Simulation summary

YSb3Te6 [P2_1/m] by r2SCAN+rVV10 => formation energy -0.5 eV/atom
Ba3MoO6 [Fm-3m] by DFT-r2SCAN => formation energy -2.7 eV/atom
Ba2FeUO6 [Fm-3m] by r2SCAN+U => formation energy -3.0 eV/atom
SmPdSn [Pnma] by DFT-r2SCAN => formation energy -1.0 eV/atom
Na2H4TeO6 [C2/c] by r2SCAN+rVV10 => formation energy -1.4 eV/atom
fcc Ge, ISPIN = 1 by DFT-r2SCAN => formation energy 0.6 eV/atom
Hf2GeSi3 [C222_1] by DFT-r2SCAN => formation energy -0.5 eV/atom
Sc6CoSb2 [P-62m] by DFT-r2SCAN => formation energy -0.7 eV/atom
Y2MoRu3 [R-3m] by r2SCAN+rVV10 => formation energy -0.3 eV/atom
double perovskite Ba2LuSbO6 by DFT-r2SCAN => formation energy -3.0 eV/atom
Ce5Zr3O16 [C222] by DFT-r2SCAN => formation energy -3.7 eV/atom
Mg2In3CrS8 [R-3m] by DFT-r2SCAN => formation energy -1.1 eV/atom
ScHf [Pmma] by DFT-r2SCAN => formation energy 0.0 eV/atom
Sn2Te3 [Pnma] by HSE06+D3 => formation energy -0.2 eV/atom
Sc3Te2Se2 [C2/m] by DFT-r2SCAN => formation energy -1.7 eV/atom
Sr3Ag4Ga4 [Immm] by DFT (LDA) => formation energy -0.4 eV/atom
2H-YCuO2 [P63/mmc] by DFT-r2SCAN => formation energy -2.6 eV/atom
AgMgInSe3 [C222_1] by DFT-r2SCAN => formation energy -0.8 eV/atom
Tb5AsSe5 [C2/m] by r2SCAN+rVV10 => formation energy -2.1 eV/atom
Mn6Co6Ga3Ge [R-3m] by DFT-r2SCAN => formation energy -0.2 eV/atom
Mg3ZnN [Pm-3m] by DFT-r2SCAN => formation energy -0.4 eV/atom
Y2HfO5 [Cmcm] by DFT-HSE06 => formation energy -3.7 eV/atom
melilite Sr2CoSi2O7 by r2SCAN+U => formation energy -3.0 eV/atom
Co4Ru3 [I4/mmm] by DFT-r2SCAN => formation energy 0.2 eV/atom
Fe3Pd5 [Cmmm] by DFT-r2SCAN => formation energy -0.1 eV/atom
GaS [R-3m] by r2SCAN+D4 => formation energy -0.8 eV/atom [observed: GaS (P63/mmc): formation enthalpy -209.3 kJ/mol (298 K)]
Hf3Zn3C [Fd-3m] by DFT-r2SCAN => formation energy -0.5 eV/atom
Pr3Nb2N6 [I4/mmm] by DFT-r2SCAN => formation energy -1.5 eV/atom
BiGaS3 [P2_1/m] by r2SCAN+rVV10 => formation energy -0.6 eV/atom
SiS [Pnma] by DFT-r2SCAN => formation energy -0.1 eV/atom
Cu2MgSiSe2S2 [Pmn2_1] by HSE06+D3 => formation energy -0.7 eV/atom
Hf3InC2 [P63/mmc] by DFT-r2SCAN => formation energy -0.9 eV/atom